First-principles data

transition-state theory on optB88-vdW//r2SCAN+rVV10 run on bare Cu(111) surface, reaction Ru(EtCp)2 → C14H17Ru* + H* (by C-H scission; Ru(EtCp)2 = bis(ethylcyclopentadienyl)ruthenium) at a full inhibitor layer of 2,2,6,6-tetramethyl-3,5-heptanedione (enol) (bound by Hthd → C11H19O2* + ½ H2; 1.3 per nm²), less one molecule per cell,, at a gas pressure of 10 Pa, in a 1.48 nm² simulation cell (remark: not checked against measurements; an unconfirmed saddle; the inhibitors move aside, over an unknown barrier; with estimated vibrations) finished: Arrhenius activation energy of the surface reaction starting from the adsorbed state at 250 °C = 1.49 eV, log10(k/s⁻¹) from the adsorbed state at 250 °C = -0.5, lg of the reactive collision probability at the surface at 250 °C = -7.1
transition-state theory on r2SCAN+rVV10 run on bare TiN(100), reaction [C2F3O2]* + MoO2Cl2 → Cl* + [C2F3O2]MoO2Cl* at a full inhibitor layer of CF3COOH (bound by CF3COOH → C2O2F3* + ½ H2; 5.6 per nm²), 1.78 nm² cell, gas at 10 Pa (remark: not checked against measurements; from a constrained structure, not a true saddle; with estimated vibrations) finished: Arrhenius activation energy of the surface reaction starting from the adsorbed state at 400 °C = 3.20 eV, log10 of the pre-exponential factor for the reaction from the adsorbed state in s⁻¹ at 400 °C = 10.5, log10(k/s⁻¹) from the adsorbed state at 400 °C = -13.4, lg of the reactive collision probability at the surface at 400 °C = -28.7